First-principles data

Formula & Space group & Functional & Result \\
\hline
Ni3Te2 & C2/m & r²SCAN+rVV10 & ρ × λ (worst axis) 17.9 ×10⁻¹⁶ Ω m² \\
HgNa$_{2}$S$_{2}$ & Pbca, no. 61 & r2SCAN & minimum Hg–S interatomic distance 2.33 Å; minimum Na–S interatomic distance 2.73 Å \\
Cl$_{3}$OTi & P2$_{1}$, no. 4 & r²SCAN+rVV10 shifted to the HSE06 gap & refractive index in the long-wavelength limit 1.91; high-frequency dielectric constant ε$_{∞}$ 3.66; n(589 nm) 1.98; double refraction at long wavelengths 0.183; birefringence at 589 nm 0.203; ν$_{d}$ 18 \\
KCd(CO3)F & P-6c2 & r2SCAN & average Bader volume of K 19.2 Å3; average Bader volume of Cd 14.7 Å3; average Bader volume of C 3.5 Å3; average Bader volume of O 14.9 Å3; average Bader volume of F 16.8 Å3 \\